{"formula": "barium titanate", "sg": "Amm2", "case": "As-on-O substitution (next to 2 Ti), on 1 of 24 sublattice sites", "xc": "DFT (LDA)", "remark": "doubtful: it includes the strain energy of another functional's geometry", "substitution energy [eV]": 9.40}
{"formula": "C14 Cr2Nb", "case": "(10-10) surface plane, film 4.2 angstroms in thickness", "xc": "DFT-r2SCAN", "work function [eV]": 4.23}
{"formula": "InSb5Te9", "sg": "P3m1", "xc": "DFT-HSE06", "computed widest gap near the Fermi level [eV]": 0.302, "computed gap between filled and empty levels [eV]": 0.302}
{"formula": "SrLaCo intermetallic", "sg": "Cmcm", "xc": "DFT-r2SCAN", "energy of formation [eV per atom]": 0.11}
{"formula": "calcium orthostannate", "sg": "Pbam", "case": "Rh-on-Ca substitution, on 1 of 8 sublattice sites", "xc": "DFT-r2SCAN", "net spin moment of the cell [μB]": 3.001, "largest spin moment on one atom [μB]": 2.323}
{"formula": "Ba2SrAlO (barium strontium aluminum oxide)", "sg": "P4/mmm", "xc": "DFT-r2SCAN", "remark": "doubtful", "lattice constant a [Å]": 5.526, "mean distance from Ba to its 2 nearest neighbours [Å]": 2.763}
{"formula": "Ir12Ni3Ru", "sg": "Immm", "xc": "PET-OMat-S (machine-learned potential)", "volume [Å³ per atom]": 13.9}
{"formula": "CsTl2NbTe4 (cesium thallium niobium telluride)", "sg": "I-42m", "xc": "DFT-PBEsol", "lowest optical phonon at the zone centre (negative if imaginary) [cm⁻¹]": 17.19}
{"formula": "Co5WSi4 (cobalt tungsten silicide)", "sg": "P4/mmm", "xc": "DFT-PBEsol", "net moment [μB per atom]": 0.24}
{"formula": "Ga2MgGeN4", "sg": "I-42m", "case": "S-on-N substitution, 25% S-doped", "xc": "DFT-r2SCAN", "lattice constant a [Å]": 4.831, "lattice constant c [Å]": 9.331, "change in volume per atom [%]": 18.05}
{"formula": "Ag4Zn intermetallic", "sg": "C2/m", "xc": "DFT-r2SCAN", "lattice constant a [Å]": 9.044, "lattice constant b [Å]": 4.066, "lattice constant c [Å]": 6.382, "density [g/cm³]": 9.917, "mean distance to the nearest neighbour [Å]": 2.838, "β of the conventional cell [°]": 134.8}
{"formula": "Ba2PoMnO6", "sg": "Fm-3m", "case": "(110) surface plane, film 11.6 angstroms in thickness", "xc": "DFT-PBEsol", "remark": "not the ground state", "surface energy [J/m²]": 1.10}
{"formula": "Pb3Mg3P2TeO14", "sg": "P321", "xc": "DFT-r2SCAN", "lattice constant a [Å]": 8.424, "lattice constant c [Å]": 5.218, "experimental value": "a = 8.401, c = 5.213 Å (trigonal, polycrystal)"}
{"formula": "magnesium orthosilicate", "sg": "Cmc2_1", "case": "Bi-on-Mg substitution (4-fold site), on 1 of 20 sublattice sites", "xc": "DFT-PBEsol", "substitution energy [eV]": 7.31}
{"formula": "Al5P2AsSb2", "sg": "Imm2", "xc": "SevenNet-0 (machine-learned potential)", "shear modulus (Hill average) [GPa]": 25.94, "Young's modulus (Hill average) [GPa]": 68.64, "Poisson's ratio (Hill average)": 0.323, "Vickers hardness (empirical estimate) [GPa]": 3.918, "longitudinal speed of sound in a polycrystal [km/s]": 5.323, "transverse speed of sound in a polycrystal [km/s]": 2.723}
{"formula": "Ti3TaN (titanium tantalum nitride)", "sg": "Pm-3m", "case": "neutral Ti vacancy defect, 40-atom simulation cell, with respect to the elemental phases", "xc": "DFT-r2SCAN", "defect formation energy [eV]": 4.49}
{"formula": "La3AuZn2 intermetallic", "sg": "P4/mmm", "case": "(110) surface plane, film 10.5 angstroms in thickness", "xc": "HISS", "computed band gap [eV]": 0.00}
{"formula": "GaZnAsS", "sg": "R3m", "xc": "DFT-HSE06", "computed smallest direct gap [eV]": 1.834}
{"formula": "Pd6CuGa intermetallic", "sg": "P4/mmm", "case": "neutral Cu vacancy defect, supercell of 32 atoms", "xc": "DFT-PBEsol", "density of states within about 0.4 eV of the Fermi level [states/eV per atom]": 0.929}
{"formula": "chalcopyrite MgSiAs2", "sg": "I-42d", "case": "Sb substituting for Mg, 1 in 16", "xc": "MS-B86bl", "remark": "doubtful: it includes the strain energy of another functional's geometry", "substitution energy [eV]": 3.14}
{"formula": "TiSnS4 (titanium tin sulfide)", "sg": "P2_1/c", "case": "(001) surface plane, film 12.2 angstroms in thickness", "xc": "r2SCAN+SOC", "ionization potential [eV]": 5.60}
{"formula": "YbHg2 intermetallic", "case": "(11-20)-cut slab, approx. thickness 10 Å, Mg instead of the outermost Hg", "xc": "TASK", "work function [eV]": 3.71}
{"formula": "KMgTlSiTe4", "sg": "I222", "case": "Br substituting for Te, 1 in 16", "xc": "DFT-PBEsol", "computed gap between filled and empty levels [eV]": 0.169}
{"formula": "YNi2Zn4 intermetallic", "sg": "P4_2/mnm", "xc": "DFT-PBEsol", "remark": "without LO-TO splitting", "top optical phonon [cm⁻¹]": 254}